PuB12 (Fm-3m): theory against experiment

Density
- calculated, DFT-PBEsol: 6.085 g/cm³
- calculated, DFT-r2SCAN: 5.94 g/cm³
- measured: 5.842 g/cm³ (fcc)

Lattice constant a
- calculated, DFT-PBEsol: 7.417 Å
- measured: 7.484 Å (fcc)